Computed values

r2SCAN+U gives Rb$_{2}$CrF$_{4}$ in I4/mmm, no. 139 a density of 4.13 g/cm³ and an energy above competing phases of 95 meV/atom.
r2SCAN predicts that LaCo5H3 in Amm2 has a density of 7.46 g/cm³, an energy above competing phases of 258 meV/atom, a cohesive energy of 3.89 eV/atom and a states at Fermi level of 0.51 per eV per atom.
r2SCAN+U predicts that MnSeO$_{4}$ in Cmcm, no. 63 has a density of 4.14 g/cm³ and an energy above competing phases of 60 meV/atom. When it is measured, the density is 4.175 g/cm³ (α, NiSO4 type, X-ray density).
r2SCAN+rVV10 gives AgSnBr3 in R3c a density of 4.98 g/cm³, an energy above competing phases of 39 meV/atom and a cohesive energy of 2.85 eV/atom.
PBE predicts that LiMgSn in F-43m has a density of 3.28 g/cm³, an energy above competing phases of 124 meV/atom, a cohesive energy of 2.26 eV/atom and a states at Fermi level of 0.56 per eV per atom.
r2SCAN+rVV10 gives Pb2MnReO6 in R3m a density of 9.58 g/cm³, an energy above competing phases of 36 meV/atom, a cohesive energy of 5.11 eV/atom and a states at Fermi level of 0.35 per eV per atom.
r2SCAN+U gives NaVF$_{3}$ in Cc, no. 9 a density of 3.27 g/cm³.
r2SCAN gives TlW2ReTe3 in P21/m (no spin) a density of 10.14 g/cm³, a cohesive energy of 4.72 eV/atom and a states at Fermi level of 0.515 per eV per atom.
r2SCAN gives Ti$_{3}$CuC in Pm$\bar{3}$m, no. 221 a density of 5.20 g/cm³, a cohesive energy of 5.54 eV/atom and a states at Fermi level of 0.44 per eV per atom.
r2SCAN+U gives Ni$_{12}$Fe$_{11}$TiO$_{32}$ in R$\bar{3}$m, no. 166 a density of 5.42 g/cm³, an energy above competing phases of 7 meV/atom and a states at Fermi level of 0.22 per eV per atom.
r2SCAN+U gives RbVF$_{4}$ in P4/mmm, no. 123 a density of 3.61 g/cm³ and an energy above competing phases of 23 meV/atom.
r2SCAN gives Ti$_{3}$Mo in Immm, no. 71 a density of 5.98 g/cm³, an energy above competing phases of 12 meV/atom, a cohesive energy of 4.97 eV/atom and a states at Fermi level of 1.21 per eV per atom.
PBE predicts that scheelite-type AgTcO$_{4}$ has a density of 5.10 g/cm³, an energy above competing phases of -81 meV/atom and a cohesive energy of 4.78 eV/atom.
r2SCAN+rVV10 gives Ba3In2P4 in C2/c a density of 4.72 g/cm³, an energy above competing phases of -24 meV/atom and a cohesive energy of 3.93 eV/atom.
r2SCAN+rVV10 predicts that CaSiO(OH)$_{3}$Cl in P3, no. 143 has a density of 2.55 g/cm³, an energy above competing phases of 183 meV/atom and a cohesive energy of 4.70 eV/atom.
r2SCAN+U gives Ni$_{3}$O$_{2}$(BO$_{3}$) in P2/m, no. 10 a density of 5.40 g/cm³, an energy above competing phases of -29 meV/atom and a states at Fermi level of 0.26 per eV per atom.